According to r²SCAN+U, Ni2Si(P2O7)2 (#15) has an electric field gradient (EFG) Vzz at nickel nuclei of -8.11 ×10²¹ V/m², an EFG asymmetry parameter η at the Ni site of 0.20, a magnitude of the Ni quadrupole coupling constant of 31.8 MHz, a highest nuclear quadrupole resonance frequency of nickel of 16.0 MHz, an electric field gradient (EFG) Vzz at silicon nuclei of -1.42 ×10²¹ V/m² and an EFG asymmetry parameter η at the Si site of 0.43.
At the r2SCAN meta-GGA level, the zirconium rhodium nitride Zr6Rh2N (#12) shows an optical dielectric constant (real part, 633 nm) of -3.1 and an Im(ε) at 633 nm of 23.
At the r²SCAN+rVV10 level, C18H21N (#2) shows a cell volume per atom of 8.2 Å3/atom.
At the r2SCAN meta-GGA level, Ca2In8Ga (P4/mmm) shows an ε2 at 3 eV excluding the intraband (Drude) term of 7.5 and an ε2 at 5 eV excluding the intraband (Drude) term of 3.0.
According to r²SCAN+rVV10, K2NiTe2 (Immm) has a nearest-neighbour Ni–Te distance of 2.53 angstrom and a nearest-neighbour K–Te distance of 3.49 angstrom.
According to r2SCAN meta-GGA, Ti4Ga5Sn (P4/m) has an elastic stiffness C11 of 200 GPa, an elastic stiffness C12 of 58.8 GPa, an elastic stiffness C13 of 80.9 GPa, an elastic stiffness C33 of 190 GPa, an elastic stiffness C44 of 91.9 GPa and an elastic stiffness C66 of 64.5 GPa.
According to r²SCAN+rVV10, C2H8N8O6Sr (#15) has a 1s orbital population per H atom (occupied states) of 0.4 and an occupied H 1s band centre relative to the VBM of -7.00 eV.
According to r2SCAN meta-GGA, Au5Zn2Al2 intermetallic (#12) has a DOS at EF of 0.26 per eV per atom.
According to r²SCAN+rVV10, the rubidium potassium chloride RbK5Cl6 (#12) has an average atomic basin volume of rubidium from Bader analysis of 27.8 Å3, an average atomic basin volume of potassium from Bader analysis of 21.5 Å3 and an average atomic basin volume of chlorine from Bader analysis of 39.4 Å3.
According to r²SCAN+rVV10, Rb2CeNdSe4 (P2/m) has a cell volume per atom of 32.5 Å3/atom.
At the r²SCAN+U level, Cu2Ti3V(PO4)6 (#1) shows a magnetization M of 0.03 μ_B/atom.
According to r²SCAN shifted to the HSE06 gap, Ga5As3S3 (#25) has an a-axis refractive index at 589 nm of 3.10, a refractive index for 589 nm light polarised parallel to the b-axis of 3.08 and a real part of the refractive index for E ∥ c at 589 nm of 3.11.